First-principles data

formula  symmetry  system  method  result
Cu5Be10Co3Ga2O10  P3m1  (0001) facet  r2SCAN  E_surf 2.55 J m-2
TiW4  I4/m  -  r2SCAN  enthalpy of formation -0.06 eV per atom
copper metavanadate  Cmce  -  r²SCAN+rVV10  enthalpy of formation -2.06 eV per atom
KMnS2  I-42d  -  r2SCAN  compression modulus 34 GPa
CaIrAs  Pnma  -  r2SCAN  calculated band gap 0.00 eV
Zr3Os2Hg2  I4/mmm  -  r2SCAN  modulus of rigidity (G) 50 GPa; Young's modulus 133 GPa
Co2Ga2GeAs  R3m  -  r2SCAN  V/N 14.7 A^3/atom
Ti2CoNiSb2  P-4m2  -  r2SCAN  calculated density 7.45 g/cm^3; decomposition energy ΔE_d (compound minus competing phases) 32 meV/atom; E_coh 4.55 eV per atom; electronic density of states at the Fermi level N(E_F) 0.62 per eV per atom
Ag12Hg6Ge5RuS24  P1  -  r²SCANh  enthalpy of formation -0.30 eV per atom
GaSbTe  Pbam  -  r²SCAN+D4  V/N 31.5 A^3/atom
TiGe2O6  P4_2/mnm  -  HSE06  calculated lowest direct bandgap 3.27 eV
As2S9  C222_1  -  r²SCAN+rVV10  minimum interband spacing to the next-higher band over near-edge electron states 0.00 eV; minimum directional electron effective mass 0.75 m0; heaviest principal electron mass 1.62 m0; splitting between the spin-up and spin-down conduction band minima 0.00 eV; CB to CB+1 separation ΔE at the CBM k-point 0.15 eV; minimum splitting between the top two valence bands near the VBM 0.00 eV